Calculated properties

Co-Ni compound Co4Ni3 [Immm, #71], (100) face, 3.6 Å film
functional: r²SCAN+rVV10
near-Fermi-level density of states (DOS, window half-width ≈ 0.2 eV): 0.795 states/eV per atom
spin polarization P close to the Fermi level: -67.51 %
maximum atom-resolved spin moment: 2.142 μB

barium nickel ruthenium germanide (BaNiRuGe2) [I-4m2, #119]
functional: BEEF-vdW
computed bandgap energy: 0.0 eV

Mg-Y-Rh compound MgY2Rh3 [P-3m1, #164]
functional: HISS
computed bandgap energy: 0.0 eV

Lu-Pb compound LuPb2 [I4/mmm, #139], (100) face, 11.5 Å film
functional: hybrid DFT (HSE06)
electron work function: 3.5 eV

B20 ruthenium monosilicide, Pd substitutional on Si, 25% Pd
functional: DFT (r2SCAN)
lattice parameter a: 4.759 Å
average distance from the impurity site to the 13 nearest atoms: 2.740 Å
lattice volume change on a per-atom basis: 3.379 %

Pt2CuAl [P4/mmm], Ga substituting for Cu, 1 in 8
functional: DFT (LDA)
remark: doubtful: it includes the strain energy of another functional's geometry
substitution energy: -0.5 eV

Pu-Rh compound PuRh3 [Pm-3m, #221], neutral Pu-on-Rh antisite, 32-atom cell, Pu-rich
functional: DFT (LDA)
remark: doubtful: the cells may be in different spin or electronic states, so their differences needn't come from the stated change
formation energy E_f: -7.0 eV

indium aluminum arsenide (In5AlAs6) [Pm, #6], Sn substitutional on In (site 5 of 5), 1 in 10
functional: r²SCAN+SOC
remark: doubtful
substitution energy: 1.2 eV